Computed values

DFT-PBE gives Hf₂SrBaO₆ [P4/mmm] (uniaxial [010] strain of +2%, laterally clamped) a mean NN distance of 2.257 Å, a shortest Hf–neighbor distance in the first coordination shell of 2.055 Å and a d_max from Hf to its first coordination shell of 2.114 Å.
DFT-PBE gives AlF₃ [R3̄c] (lattice parameters set to CrF₃ values) a mean NN distance of 1.841 Å and a ⟨d⟩ from the Al site to its 6 NNs of 1.841 Å.
DFT-PBEsol predicts that MgIn3 [Pm-3m] (on the lattice of NaIn3) has a mean NN distance of 3.256 Å and a ⟨d⟩ from the Mg site to its 12 NNs of 3.256 Å.
DFT-PBEsol gives AlIn₂P₂As [I4̄m2] (lattice parameters set to In₂GaP₂As values) a mean NN distance of 2.482 Å and a ⟨d⟩ from the Al site to its 4 NNs of 2.403 Å.
rev-vdW-DF2 predicts that Mo₂Zr₂Se₃Te₅ [P3m1] (lattice parameters set to W₂Mo₂Se₃Te₅ values) has a mean NN distance of 2.721 Å and a ⟨d⟩ from the Zr site to its 6 NNs of 2.781 Å.
DFT-PBEsol predicts that TaYO₄ [P4̄m2] (lattice parameters set to TiTaO₄ values) has a mean NN distance of 2.082 Å and a ⟨d⟩ from the Y site to its 4 NNs of 2.156 Å.
DFT-r2SCAN gives TaNb₂TiC₄ [P2/m] (uniaxial [010] strain of +3.6%, laterally clamped) a mean NN distance of 2.213 Å, a shortest Ti–neighbor distance in the first coordination shell of 2.200 Å and a d_max from Ti to its first coordination shell of 2.248 Å.
DFT-PBEsol predicts that Al₂PSb [P3m1] (lattice parameters set to Ga₂PSb values) has a mean NN distance of 2.439 Å and a ⟨d⟩ from the Al site to its 4 NNs of 2.509 Å.
DFT-PBEsol predicts that clinopyroxene MgGeO3 [C2/c] (+1.2% uniaxial strain along [001]) (remark: doubtful) has a mean NN distance of 1.807 Å and a shortest Ge–neighbor distance in the first coordination shell of 1.715 Å.
DFT-PBEsol gives Al₂NiTi [Pmc2₁] (lattice parameters set to TiPtAl₂ values) a mean NN distance of 2.688 Å and a ⟨d⟩ from the Ni site to its 12 NNs of 2.765 Å.
DFT-r2SCAN gives wolframite TaInO₄ (lattice parameters set to YTaO₄ values) a mean NN distance of 1.982 Å and a ⟨d⟩ from the In site to its 8 NNs of 2.425 Å.
DFT-PBE gives HfSiC₂ [P3m1] ([11̄00]–[0001] shear strain: +2.25%) a mean NN distance of 1.990 Å, a shortest Hf–neighbor distance in the first coordination shell of 2.095 Å and a d_max from Hf to its first coordination shell of 2.233 Å.